Relaxed structures from a DFT study of interstitial H near the interface of Hf0.5Zr0.5O2/SiO2 on Si(001)

They can include metastable forms and reference structures, such as a clean host or a free molecule. Learned potentials proposed many of the starting structures, and made any amorphous part.

A periodic cell (H5Hf17O130Si122Zr16, charge +1), relaxed in r2SCAN:
290
Lattice="10.8885 0 0 0 10.8885 0 1.0861 -0.355 38.0228" pbc="T T T"
O 2.848 2.728 0.124
O 8.313 8.109 0.189
Si 4.025 3.854 0.293
Si 9.454 9.267 0.278
Si 1.588 1.73 0.416
Si 2 7.049 0.393
Si 4.096 9.386 0.422
Si 7.199 6.966 0.505
Si 7.504 1.798 0.579
Si 9.176 3.575 0.607
Si 2.819 0.05 1.617
Si 0.234 8.145 1.554
Si 8.473 0.017 1.724
Si 5.665 2.778 1.659
Si 3.022 5.458 1.731
Si 5.625 8.191 1.745
Si 8.305 5.38 1.804
Si 0.097 2.76 1.853
Si 4.262 1.375 2.982
Si 9.777 6.79 3.007
Si 1.524 9.529 3.007
Si 1.552 4.152 3.078
Si 4.338 6.801 3.136
Si 7.024 9.567 3.054
Si 9.778 1.292 3.199
Si 6.92 4.1 3.166
Si 5.619 0.022 4.391
Si 2.919 2.733 4.385
Si 8.341 2.701 4.448
Si 0.205 5.484 4.449
Si 2.905 8.185 4.394
Si 8.394 8.161 4.377
Si 5.637 5.462 4.543
Si 0.248 10.833 4.502
Si 1.597 1.367 5.799
Si 6.971 1.357 5.791
Si 4.242 4.075 5.811
Si 9.724 4.086 5.785
Si 1.559 6.839 5.792
Si 7.049 6.832 5.815
Si 4.276 9.538 5.774
Si 9.724 9.492 5.804
Si 8.35 -0.012 7.124
Si 0.203 2.722 7.144
Si 5.626 2.723 7.149
Si 2.898 5.463 7.146
Si 5.651 8.184 7.149
Si 2.941 0.012 7.172
Si 8.382 5.444 7.175
Si 11.082 8.152 7.174
Si 4.303 1.374 8.538
Si 9.705 1.352 8.486
Si 1.55 4.107 8.508
Si 6.989 4.075 8.51
Si 4.283 6.801 8.502
Si 1.558 9.521 8.511
Si 7.015 9.54 8.52
Si 9.733 6.8 8.552
Si 11.045 -0.028 9.844
Si 5.68 0.019 9.886
Si 8.337 2.696 9.863
Si 2.941 2.774 9.857
Si 5.634 5.436 9.873
Si 11.084 5.434 9.903
Si 2.937 8.17 9.867
Si 8.355 8.169 9.895
Si 1.547 1.369 11.098
Si 9.673 4.066 11.214
Si 1.574 6.811 11.234
Si 6.973 6.804 11.236
Si 4.333 9.529 11.211
Si 7.016 1.353 11.304
Si 4.306 4.096 11.292
Si 9.695 9.53 11.284
Si 2.947 0.07 12.43
Si 11.05 2.643 12.466
Si 8.318 5.438 12.586
Si 2.951 5.504 12.625
Si 5.66 8.174 12.638
Si 11.099 8.166 12.595
Si 8.32 -0.042 12.714
Si 5.666 2.719 12.681
Si 1.525 4.027 13.744
Si 1.648 9.596 13.787
Si 9.718 6.792 13.926
Si 4.268 1.297 13.952
Si 9.769 1.316 13.968
Si 6.995 4.111 14.064
Si 4.236 6.917 14.063
Si 6.98 9.476 14.156
Si 2.622 2.499 15.099
Si 10.925 5.175 15.088
Si 0.545 0.179 15.209
Si 8.717 2.967 15.227
Si 5.829 5.772 15.331
Si 3.266 8.764 15.256
Si 5.083 10.388 15.267
Si 8.22 7.833 15.426
O 1.559 1.383 15.657
O 9.839 4.079 15.725
O 7.047 6.76 15.8
H 0.831 5.816 16.162
O 3.078 3.286 16.455
O 8.173 2.207 16.578
O 11.2 10.258 16.632
H 5.366 -0.067 16.667
O 5.061 5.447 16.742
O 2.484 8.646 16.739
O 8.935 8.11 16.899
Si 1.284 9.359 17.582
O 6.521 3.68 17.921
Si 2.604 3.365 17.994
O 10.029 5.908 17.969
Si 7.853 2.777 18.052
O 1.081 3.972 18.108
Si 5.297 4.712 18.147
Si 9.772 7.498 18.136
O 11.206 8.246 18.285
O 9.243 3.474 18.579
Si 10.517 4.508 18.646
O 2.655 1.894 18.651
O 3.838 4.199 18.68
O 1.96 10.23 18.781
O 7.357 1.613 19.042
O 5.892 5.672 19.321
Si 2.075 0.738 19.598
O 8.929 7.715 19.554
O 0.58 1.216 20.027
O 6.574 10.155 20.008
O 10.754 4.821 20.218
Si 7.476 0.608 20.278
O 9.075 0.275 20.374
Si 6.392 5.311 20.814
O 2.955 0.576 20.949
H 11.321 8.309 20.969
Si 10.303 1.019 21.091
O 7.84 4.654 21.087
Si 9.156 8.002 21.12
O 10.552 8.862 21.246
Hf 6.004 8.905 21.383
O 5.314 4.282 21.49
O 6.44 6.799 21.509
O 7.105 1.227 21.718
O 3.23 5.817 21.705
Zr 9.742 4.493 21.817
O 10.025 2.424 21.919
O 4.146 8.301 21.891
O 7.978 8.749 21.989
O 9.369 6.68 22.066
O 2.918 3.18 22.217
Si 3.914 4.443 22.239
O 1.556 7.781 22.169
O 10.73 0.166 22.418
Si 3.03 7.251 22.405
O 5.341 10.38 22.644
Hf 3.215 1.101 22.829
O 11.318 4.829 23.158
Zr 0.701 9.315 23.259
Zr 7.628 6.692 23.371
O 2.528 10.015 23.371
Hf 6.591 0.91 23.615
O 1.549 1.816 23.653
O 4.936 2.036 23.658
O 6.488 5.089 23.839
O 3.844 4.68 23.89
Hf 10.416 1.569 24.018
O 8.882 4.926 23.952
O 8.415 2.024 24.053
O 3.349 7.276 24.072
O 5.901 7.687 24.055
Hf 1.862 3.838 24.188
Zr 4.453 9.257 24.213
O 11.499 7.872 24.722
O 10.697 -0.23 24.842
Zr 10.454 6.041 24.796
O 8.768 7.509 24.829
O 6.286 10.184 24.935
Hf 5.059 5.985 25.018
O 3.747 0.362 25.109
Zr 7.524 3.671 25.068
O 11.016 3.103 25.287
O 1.429 5.504 25.484
O 6.603 1.716 25.621
Zr 4.572 2.252 25.852
O 2.707 3.02 25.906
O 5.604 4.082 25.939
Hf 2.174 7.334 26.09
O 3.737 8.786 26.109
O 6.742 6.301 26.34
O 3.793 6.076 26.556
O 8.649 9.774 26.593
O 9.815 6.017 26.663
Zr 6.839 -0.233 26.843
O 1.487 0.806 26.938
Hf 8.328 7.612 26.853
O 1.289 9.134 26.948
Hf 10.544 10.458 26.898
O 8.022 3.773 26.963
Zr 3.039 10.487 27.006
O 9.953 1.496 27.109
Hf 0.94 2.741 27.213
O 4.75 0.857 27.418
O 6.545 8.796 27.63
Zr 6.52 4.941 27.938
O 1.909 6.873 28.111
O 9.977 7.941 28.118
O 7.326 1.145 28.261
O 10.417 3.948 28.261
O 4.937 3.609 28.406
O 2.283 3.745 28.374
Hf 8.905 2.53 28.481
Zr 3.368 5.468 28.562
O 8.037 6.202 28.597
Hf 9.968 5.876 28.849
O 5.23 6.387 28.913
O 2.786 9.719 28.974
O 10.622 10.349 28.959
Zr 0.84 8.521 29.088
Zr 5.641 1.884 29.289
O 0.907 1.883 29.424
O 7.311 3.491 29.471
Hf 5.792 8.323 29.474
O 5.447 10.468 29.724
O 3.749 1.503 29.95
O 11.093 6.93 30.208
Hf 2.357 2.95 30.289
O 9.267 1.899 30.363
O 2.93 5.076 30.441
O 7.392 8.18 30.469
Hf 3.65 10.367 30.614
Zr 10.898 0.503 30.702
O 9.553 4.7 30.797
O 4.43 8.469 30.969
O 0.896 9.369 31
O 5.837 2.547 31.322
Zr 7.923 3.271 31.511
O 1.983 0.875 31.676
O 1.043 3.693 31.715
Si 10.575 4.519 32.031
Si 7.717 8.411 32.037
O 3.486 3.357 32.163
O 7.079 4.98 32.153
O 2.403 7.217 32.339
O 9.18 7.855 32.297
Hf 11.169 7.872 32.265
O 9.879 0.137 32.4
O 7.473 9.967 32.372
Si 4.833 2.607 32.612
Zr 2.518 5.18 32.575
O 7.777 1.713 32.713
O 11.226 5.82 32.718
O 3.221 9.843 32.766
O 6.504 7.619 32.869
Si 8.391 0.258 33.025
O 4.291 1.107 32.96
O 4.734 5.959 33.046
Si 2.769 0.484 33.076
O 9.747 3.606 33.128
Hf 4.063 7.959 33.058
Si 6.382 5.963 33.199
O 5.439 3.333 33.936
O 11.196 8.737 34.033
O 1.937 0.783 34.387
O 2.436 5.222 34.523
O 8.225 0.068 34.638
O 7.191 5.841 34.602
Si 9.978 3.443 34.801
O 3.409 7.634 34.902
O 11.506 2.885 35.122
O 8.78 2.51 35.311
O 9.257 7.473 35.326
O 3.479 2.557 35.393
O 9.64 4.918 35.35
Si 1.953 1.962 35.521
Si 5.106 2.817 35.472
Si 10.747 8.155 35.469
O 6.187 1.587 35.609
Si 8.491 6.065 35.57
Si 2.439 6.478 35.553
Si 7.798 1.254 35.655
O 11.818 6.995 35.82
O 5.431 3.826 36.706
O 10.802 9.239 36.7
O 1.861 1.277 36.982
O 2.869 5.9 37.003
O 8.158 0.801 37.147
O 7.874 5.99 37.065
H 5.829 9.602 37.231
H 10.736 3.632 37.291
O 4.099 7.896 37.964

A periodic cell (H5Hf17O130Si122Zr16, charge -1), relaxed in r2SCAN:
290
Lattice="10.8885 0 0 0 10.8885 0 1.0861 -0.355 38.0228" pbc="T T T"
O 2.867 2.736 0.172
O 8.327 8.119 0.233
Si 4.046 3.863 0.291
Si 9.477 9.269 0.277
Si 1.607 1.732 0.424
Si 2.024 7.049 0.382
Si 4.122 9.394 0.433
Si 7.217 6.967 0.51
Si 7.524 1.8 0.578
Si 9.199 3.581 0.614
Si 2.844 0.058 1.629
Si 0.26 8.148 1.552
Si 8.502 0.025 1.728
Si 5.69 2.79 1.662
Si 3.046 5.468 1.734
Si 8.327 5.385 1.814
Si 5.649 8.196 1.757
Si 0.117 2.765 1.864
Si 4.288 1.387 2.989
Si 9.802 6.799 3.012
Si 1.545 9.535 3.011
Si 1.575 4.162 3.082
Si 4.356 6.81 3.144
Si 7.049 9.578 3.059
Si 9.798 1.301 3.209
Si 6.941 4.108 3.174
Si 5.644 0.034 4.397
Si 2.943 2.746 4.39
Si 2.926 8.196 4.402
Si 8.419 8.173 4.383
Si 8.363 2.712 4.457
Si 0.23 5.495 4.455
Si 5.66 5.474 4.55
Si 0.272 10.842 4.507
Si 1.62 1.38 5.804
Si 6.994 1.37 5.799
Si 4.264 4.089 5.819
Si 9.747 4.099 5.792
Si 7.072 6.845 5.821
Si 1.582 6.852 5.799
Si 9.748 9.505 5.812
Si 4.298 9.551 5.779
Si 8.375 0.005 7.131
Si 0.227 2.736 7.149
Si 2.964 0.026 7.177
Si 5.649 2.738 7.156
Si 2.923 5.48 7.153
Si 8.406 5.458 7.181
Si 0.218 8.167 7.181
Si 5.675 8.2 7.154
Si 4.325 1.389 8.544
Si 9.728 1.371 8.496
Si 1.572 4.125 8.512
Si 7.011 4.092 8.517
Si 4.306 6.819 8.511
Si 1.582 9.538 8.518
Si 7.039 9.557 8.524
Si 9.756 6.817 8.558
Si 11.068 -0.01 9.85
Si 5.705 0.036 9.89
Si 8.358 2.717 9.873
Si 2.965 2.795 9.858
Si 5.66 5.456 9.882
Si 11.107 5.451 9.908
Si 2.962 8.19 9.877
Si 8.379 8.188 9.898
Si 1.57 1.393 11.098
Si 9.691 4.094 11.223
Si 1.596 6.83 11.24
Si 7 6.828 11.245
Si 4.363 9.548 11.22
Si 7.036 1.372 11.312
Si 4.328 4.115 11.295
Si 9.716 9.55 11.289
Si 2.977 0.1 12.426
Si 11.067 2.665 12.463
Si 2.976 5.525 12.629
Si 8.345 5.474 12.603
Si 11.119 8.185 12.6
Si 8.339 -0.026 12.722
Si 5.687 2.743 12.687
Si 5.689 8.193 12.653
Si 1.54 4.052 13.737
Si 1.676 9.621 13.768
Si 4.286 1.325 13.961
Si 9.787 1.339 13.964
Si 9.742 6.83 13.957
Si 7.014 4.142 14.063
Si 4.263 6.932 14.071
Si 7.009 9.494 14.179
Si 2.629 2.53 15.101
Si 10.953 5.201 15.099
Si 0.562 0.191 15.194
Si 8.731 2.992 15.221
Si 3.285 8.784 15.243
Si 5.102 10.412 15.268
Si 5.848 5.787 15.358
Si 8.251 7.863 15.487
O 1.573 1.398 15.633
O 9.859 4.101 15.695
O 7.07 6.781 15.794
H 0.864 5.83 16.172
O 3.054 3.345 16.437
O 8.167 2.241 16.551
O 11.206 10.246 16.586
H 5.379 -0.046 16.668
O 2.493 8.651 16.701
O 5.091 5.461 16.762
O 8.929 8.133 16.961
Si 1.297 9.366 17.563
O 6.522 3.681 17.929
Si 2.591 3.396 17.993
O 10.024 5.933 17.967
Si 7.862 2.782 18.052
O 1.076 4.017 18.102
Si 5.309 4.723 18.183
Si 9.789 7.522 18.212
O 11.244 8.242 18.249
O 9.254 3.489 18.54
O 2.643 1.907 18.586
O 3.836 4.211 18.665
Si 10.51 4.54 18.673
O 1.982 10.266 18.709
O 7.398 1.565 18.974
O 5.877 5.674 19.356
Si 2.089 0.756 19.568
O 9.019 7.76 19.635
O 6.63 10.1 19.915
O 0.593 1.228 19.987
Si 7.522 0.544 20.212
O 10.736 4.852 20.229
O 9.125 0.239 20.312
O 2.996 0.581 20.875
Si 6.352 5.279 20.865
O 7.811 4.62 21.026
Si 10.318 1.018 21.062
Si 9.219 8.025 21.24
O 4.104 8.199 21.194
H 1.194 7.593 21.278
Hf 5.949 8.904 21.311
O 5.323 4.165 21.482
O 10.55 8.821 21.529
O 7.121 1.177 21.626
O 3.29 5.719 21.562
O 6.337 6.728 21.617
O 9.984 2.428 21.844
Zr 9.676 4.479 21.826
O 7.9 8.656 22.012
O 9.326 6.62 22.102
O 1.677 7.641 22.112
O 2.864 3.137 22.168
Si 3.901 4.359 22.201
Si 3.268 7.222 22.154
O 10.765 0.225 22.402
O 5.294 10.286 22.605
Hf 3.19 0.993 22.808
O 11.273 4.792 23.118
Zr 0.667 9.319 23.26
O 2.51 9.976 23.269
Zr 7.596 6.714 23.416
Hf 6.603 0.922 23.529
O 4.892 1.985 23.556
O 1.54 1.782 23.654
O 3.652 7.292 23.739
O 3.811 4.633 23.849
O 6.432 5.085 23.848
O 8.83 4.89 23.949
Hf 10.39 1.555 24.003
O 8.393 2.043 24.001
Hf 1.833 3.805 24.126
O 6.019 7.702 24.287
Zr 4.661 9.325 24.474
O 11.508 7.816 24.656
Zr 10.42 5.997 24.754
O 8.812 7.478 24.849
O 6.565 10.231 24.799
O 10.674 10.636 24.825
Hf 4.999 5.982 25
O 3.742 0.364 25.072
Zr 7.449 3.662 25.076
O 10.987 3.083 25.259
O 1.41 5.46 25.408
O 6.53 1.757 25.535
Zr 4.492 2.245 25.737
O 2.648 3.048 25.886
O 3.406 8.662 25.946
O 5.529 4.084 25.975
Hf 1.989 7.258 26.191
O 6.761 6.247 26.352
O 3.71 6.099 26.553
O 8.634 9.73 26.628
O 9.901 6.02 26.673
Zr 6.636 10.621 26.797
Hf 8.338 7.623 26.86
Hf 10.486 10.44 26.892
O 1.523 0.778 26.957
O 7.993 3.738 26.965
O 1.167 9.082 27.017
Zr 3.1 10.396 26.974
O 9.964 1.49 27.087
Hf 0.945 2.696 27.169
O 4.731 1.02 27.404
O 6.611 8.701 27.649
Zr 6.525 4.96 27.946
O 7.294 1.132 28.24
O 1.773 6.763 28.177
O 9.932 7.905 28.191
O 10.407 3.9 28.269
Hf 8.872 2.486 28.447
O 2.277 3.695 28.386
O 4.906 3.731 28.539
Zr 3.378 5.422 28.558
O 8.067 6.136 28.623
Hf 10.004 5.843 28.837
O 5.202 6.417 28.91
O 2.774 9.636 28.97
O 10.573 10.342 28.987
Zr 11.675 8.517 29.106
Zr 5.618 1.903 29.205
O 0.901 1.851 29.479
O 7.303 3.466 29.47
Hf 5.825 8.313 29.457
O 5.409 10.413 29.627
O 3.759 1.468 29.981
Hf 2.363 2.916 30.287
O 11.048 6.93 30.277
O 9.235 1.869 30.365
O 2.892 5.077 30.451
O 7.409 8.163 30.5
Hf 3.637 10.328 30.577
Zr 10.874 0.493 30.703
O 9.56 4.654 30.834
O 4.467 8.467 31.006
O 0.891 9.367 31.027
O 5.849 2.515 31.325
Zr 7.915 3.239 31.474
O 1.992 0.859 31.702
O 1.062 3.669 31.748
Si 10.588 4.488 32.056
Si 7.717 8.414 32.058
O 3.508 3.356 32.167
O 7.101 4.963 32.173
Hf 11.164 7.846 32.248
O 9.879 0.138 32.442
O 2.409 7.207 32.35
O 9.176 7.873 32.371
O 7.46 9.972 32.395
Si 4.852 2.596 32.605
Zr 2.521 5.167 32.553
O 11.23 5.795 32.748
O 7.781 1.725 32.764
O 3.247 9.836 32.787
O 6.514 7.613 32.903
Si 8.389 0.262 33.038
O 4.302 1.12 33.027
Hf 4.079 7.951 33.034
Si 2.79 0.473 33.08
O 4.752 5.946 33.059
O 9.782 3.577 33.175
Si 6.398 5.953 33.202
O 5.449 3.331 33.944
O 11.233 8.709 34.05
O 1.964 0.772 34.409
O 2.448 5.21 34.53
O 7.21 5.831 34.62
O 8.222 0.057 34.662
Si 9.999 3.428 34.822
O 3.432 7.632 34.917
O 11.522 2.871 35.18
O 8.811 2.498 35.373
O 3.495 2.557 35.445
O 9.656 4.898 35.397
O 9.287 7.457 35.37
Si 1.974 1.948 35.53
Si 5.119 2.82 35.466
Si 2.468 6.471 35.539
Si 10.783 8.135 35.471
O 6.202 1.596 35.648
Si 8.51 6.051 35.575
Si 7.809 1.249 35.664
O 11.851 6.988 35.877
O 5.443 3.83 36.715
O 10.819 9.232 36.71
O 1.885 1.262 37.005
O 2.911 5.896 37.005
O 7.888 5.99 37.083
O 8.156 0.785 37.17
H 5.859 9.612 37.248
H 10.781 3.656 37.316
O 4.122 7.907 37.988

A periodic cell (H5Hf17O130Si122Zr16, charge +1), relaxed in r2SCAN:
290
Lattice="10.8885 0 0 0 10.8885 0 1.0861 -0.355 38.0228" pbc="T T T"
O 2.865 2.729 0.116
O 8.335 8.108 0.184
Si 4.039 3.86 0.285
Si 9.469 9.274 0.272
Si 1.604 1.734 0.41
Si 2.018 7.056 0.388
Si 4.12 9.388 0.414
Si 7.216 6.971 0.502
Si 7.521 1.804 0.574
Si 9.196 3.58 0.6
Si 0.256 8.155 1.546
Si 2.842 0.054 1.607
Si 8.494 0.024 1.718
Si 5.685 2.788 1.652
Si 3.042 5.465 1.724
Si 5.649 8.198 1.743
Si 0.118 2.767 1.848
Si 8.328 5.386 1.798
Si 4.287 1.379 2.973
Si 9.803 6.795 2.999
Si 1.55 9.535 3
Si 7.05 9.573 3.05
Si 1.577 4.157 3.072
Si 4.362 6.804 3.13
Si 9.803 1.296 3.192
Si 6.945 4.105 3.159
Si 5.646 0.029 4.384
Si 2.947 2.739 4.377
Si 8.368 2.707 4.441
Si 0.234 5.491 4.442
Si 2.932 8.191 4.387
Si 8.423 8.167 4.37
Si 5.666 5.469 4.537
Si 0.277 10.839 4.495
Si 1.628 1.372 5.791
Si 7.002 1.362 5.783
Si 4.273 4.08 5.803
Si 9.754 4.091 5.777
Si 1.59 6.845 5.784
Si 7.08 6.837 5.808
Si 4.306 9.543 5.765
Si 9.756 9.497 5.796
Si 8.384 -0.005 7.116
Si 0.237 2.728 7.135
Si 5.66 2.729 7.141
Si 2.932 5.471 7.137
Si 5.685 8.192 7.141
Si 2.974 0.018 7.163
Si 8.416 5.45 7.166
Si 0.228 8.159 7.166
Si 4.339 1.378 8.529
Si 9.742 1.357 8.478
Si 1.587 4.113 8.498
Si 7.024 4.08 8.502
Si 4.319 6.807 8.494
Si 9.77 6.805 8.542
Si 1.595 9.527 8.503
Si 7.052 9.545 8.511
Si 11.084 -0.022 9.834
Si 2.981 2.783 9.846
Si 5.72 0.025 9.876
Si 8.375 2.703 9.854
Si 5.673 5.443 9.864
Si 11.124 5.44 9.893
Si 2.977 8.177 9.861
Si 8.396 8.174 9.884
Si 1.59 1.376 11.085
Si 9.714 4.073 11.204
Si 1.616 6.816 11.226
Si 7.017 6.808 11.226
Si 4.378 9.534 11.204
Si 7.056 1.359 11.294
Si 4.346 4.103 11.283
Si 9.738 9.533 11.273
Si 2.994 0.082 12.416
Si 11.096 2.652 12.452
Si 8.363 5.444 12.578
Si 2.994 5.511 12.619
Si 5.709 8.178 12.63
Si 11.143 8.169 12.587
Si 8.365 -0.037 12.699
Si 5.709 2.729 12.671
Si 1.566 4.034 13.737
Si 1.7 9.599 13.767
Si 4.313 1.311 13.943
Si 9.82 1.317 13.947
Si 9.762 6.794 13.923
Si 7.045 4.114 14.055
Si 4.29 6.917 14.055
Si 7.036 9.481 14.145
Si 2.661 2.507 15.092
Si 10.964 5.173 15.088
Si 0.595 0.177 15.186
Si 8.766 2.959 15.212
Si 3.334 8.778 15.226
Si 5.141 10.402 15.244
Si 5.883 5.772 15.328
Si 8.271 7.84 15.426
O 1.602 1.384 15.64
O 9.881 4.073 15.726
O 7.093 6.77 15.798
H 0.865 5.816 16.165
O 3.094 3.294 16.456
H 5.415 -0.061 16.649
O 8.223 2.175 16.553
O 11.252 10.251 16.603
O 5.13 5.427 16.743
O 2.575 8.678 16.716
O 8.988 8.116 16.896
Si 1.353 9.363 17.549
O 6.46 3.528 17.883
Si 7.85 2.712 18.023
Si 2.601 3.375 17.989
O 10.042 5.905 17.972
O 1.066 3.96 18.089
Si 5.32 4.645 18.128
Si 9.856 7.508 18.119
O 11.308 8.208 18.206
O 9.184 3.496 18.578
Si 10.5 4.491 18.63
O 2.658 1.915 18.665
O 3.835 4.223 18.67
O 1.998 10.249 18.749
O 7.427 1.522 19.016
O 6.006 5.551 19.3
Si 2.054 0.747 19.583
O 9.077 7.783 19.554
O 11.417 1.207 19.948
O 6.596 10.104 20.067
O 10.735 4.758 20.209
Si 7.466 0.581 20.31
O 9.052 0.246 20.512
Si 6.311 5.326 20.858
O 2.897 0.595 20.956
Si 10.333 1.01 21.098
Si 9.307 8.127 21.102
O 7.838 5.03 21.364
Hf 5.907 8.837 21.384
O 5.302 4.2 21.481
O 6.079 6.768 21.546
O 10.459 9.112 21.485
O 7.024 1.273 21.696
O 3.245 5.796 21.713
Zr 9.788 4.437 21.848
O 9.967 2.43 21.881
O 3.995 8.344 21.901
O 7.909 8.416 21.923
O 9.852 6.752 22.003
H 10.87 6.908 22.064
O 2.871 3.174 22.227
Si 3.899 4.407 22.245
O 1.415 7.596 22.267
O 10.948 0.342 22.446
Si 2.951 7.216 22.423
O 5.369 10.32 22.647
Hf 3.137 1.086 22.85
O 11.319 4.808 23.154
Zr 11.517 9.314 23.219
Zr 7.581 6.616 23.264
O 2.499 9.986 23.35
Hf 6.555 0.905 23.602
O 4.885 2.001 23.645
O 1.563 1.856 23.78
O 3.843 4.653 23.9
O 8.876 4.917 23.9
O 6.459 5.059 23.864
O 8.399 2.014 24.037
O 5.887 7.658 24.03
Hf 10.41 1.583 24.055
O 3.317 7.258 24.087
Hf 1.865 3.856 24.238
Zr 4.4 9.24 24.199
Zr 10.411 6.026 24.824
O 8.682 7.429 24.773
O 11.422 7.861 24.754
O 10.611 10.646 24.818
O 6.227 10.19 24.947
Hf 5.041 5.99 25.034
O 3.694 0.353 25.098
Zr 7.506 3.654 25.075
O 10.977 3.148 25.318
O 1.397 5.509 25.5
O 6.58 1.724 25.597
Zr 4.543 2.246 25.833
O 2.694 3.037 25.959
O 5.582 4.07 25.961
Hf 2.135 7.347 26.081
O 3.706 8.787 26.108
O 6.685 6.304 26.365
O 3.758 6.072 26.557
O 8.607 9.752 26.566
O 9.749 6 26.667
Zr 6.8 -0.248 26.84
Hf 8.28 7.599 26.825
O 1.437 0.806 26.909
O 1.255 9.144 26.94
Hf 10.5 10.447 26.885
O 7.995 3.775 26.965
Zr 2.997 10.493 26.992
O 9.91 1.489 27.091
Hf 0.91 2.743 27.235
O 4.716 0.865 27.401
O 6.516 8.789 27.629
Zr 6.479 4.936 27.95
O 1.88 6.891 28.109
O 9.943 7.937 28.095
O 7.287 1.145 28.249
O 10.375 3.947 28.269
O 4.898 3.621 28.44
O 2.235 3.77 28.391
Hf 8.87 2.52 28.474
Zr 3.333 5.485 28.564
O 7.994 6.21 28.602
Hf 9.92 5.877 28.856
O 5.198 6.392 28.921
O 10.578 10.352 28.948
O 2.743 9.729 28.966
Zr 11.688 8.524 29.077
Zr 5.608 1.885 29.287
O 0.891 1.88 29.412
O 7.286 3.488 29.47
Hf 5.773 8.321 29.476
O 5.414 10.465 29.707
O 3.721 1.503 29.949
O 11.053 6.936 30.202
Hf 2.337 2.958 30.29
O 9.245 1.898 30.356
O 2.909 5.085 30.449
O 7.374 8.191 30.472
Hf 3.617 10.365 30.603
Zr 10.873 0.504 30.694
O 9.526 4.704 30.802
O 4.405 8.47 30.964
O 11.755 9.371 30.989
O 5.817 2.54 31.321
Zr 7.9 3.272 31.509
O 1.957 0.877 31.674
O 1.02 3.693 31.711
Si 10.554 4.521 32.031
Si 7.697 8.417 32.041
O 3.467 3.359 32.162
O 7.057 4.98 32.154
O 2.383 7.22 32.337
O 9.159 7.86 32.303
Hf 11.15 7.875 32.26
O 9.86 0.139 32.394
O 7.452 9.973 32.379
Si 4.814 2.606 32.61
Zr 2.499 5.184 32.575
O 7.762 1.717 32.715
O 11.208 5.823 32.713
O 3.195 9.845 32.758
O 6.484 7.622 32.869
Si 8.376 0.262 33.026
O 4.269 1.107 32.958
O 4.717 5.962 33.05
Si 2.747 0.485 33.071
O 9.732 3.607 33.13
Hf 4.044 7.963 33.054
Si 6.365 5.967 33.201
O 5.429 3.331 33.93
O 11.187 8.739 34.028
O 1.923 0.787 34.388
O 2.42 5.228 34.524
O 8.219 0.073 34.639
O 7.183 5.848 34.601
Si 9.969 3.447 34.802
O 3.393 7.642 34.899
O 11.497 2.889 35.123
O 8.772 2.517 35.316
O 9.634 4.925 35.348
O 9.249 7.481 35.324
O 3.472 2.562 35.39
Si 1.947 1.966 35.52
Si 5.1 2.819 35.468
Si 10.74 8.162 35.466
O 6.181 1.589 35.611
Si 8.485 6.072 35.567
Si 2.428 6.484 35.553
Si 7.792 1.258 35.658
O 11.807 7 35.824
O 5.433 3.835 36.696
O 10.803 9.251 36.692
O 1.865 1.281 36.982
O 2.869 5.91 37
O 8.159 0.803 37.148
O 7.875 5.997 37.066
H 5.855 9.6 37.223
H 10.757 3.641 37.286
O 4.125 7.895 37.956
